We ran r2SCAN on SrZn2N2 in P-3m1 (calculated at 600 K) and found that its median free path ℓ of the phonons that carry heat is 13 nm, its v_median of heat-carrying phonons is 3.2 km/s and its median lifetime of the phonons responsible for heat conduction is 3.3 ps. When CaIn2F8 in C2/m (calculated at 300 K) is calculated with r2SCAN, the median free path ℓ of the phonons that carry heat is 8.7 nm, the v_median of heat-carrying phonons is 2.5 km/s and the median lifetime of the phonons responsible for heat conduction is 3.0 ps. We ran r2SCAN on marcasite FeS2 (calculated at 300 K) and found that its median free path ℓ of the phonons that carry heat is 59 nm, its v_median of heat-carrying phonons is 4.1 km/s and its median lifetime of the phonons responsible for heat conduction is 15 ps. We ran r2SCAN+rVV10 on BaZnS2 in Pnma (at 300 K) and found that its median free path ℓ of the phonons that carry heat is 5.4 nm, its v_median of heat-carrying phonons is 1.9 km/s and its median lifetime of the phonons responsible for heat conduction is 3.3 ps. When anatase HfO2 (calculated at 300 K) is calculated with r2SCAN, the median free path ℓ of the phonons that carry heat is 37 nm, the v_median of heat-carrying phonons is 2.8 km/s and the median lifetime of the phonons responsible for heat conduction is 11 ps. We ran r2SCAN+rVV10 on Tm(OH)2Cl in Pnma (calculated at 300 K) and found that its median free path ℓ of the phonons that carry heat is 24 nm, its v_median of heat-carrying phonons is 2.3 km/s and its median lifetime of the phonons responsible for heat conduction is 9.4 ps. When BaMgSn in Pnma (at 300 K) is calculated with r2SCAN, the median free path ℓ of the phonons that carry heat is 27 nm, the v_median of heat-carrying phonons is 1.9 km/s and the median lifetime of the phonons responsible for heat conduction is 15 ps. When AgInGeSe4 in I-4 (calculated at 600 K) is calculated with r2SCAN+rVV10, the median free path ℓ of the phonons that carry heat is 23 nm, the v_median of heat-carrying phonons is 1.5 km/s and the median lifetime of the phonons responsible for heat conduction is 13 ps.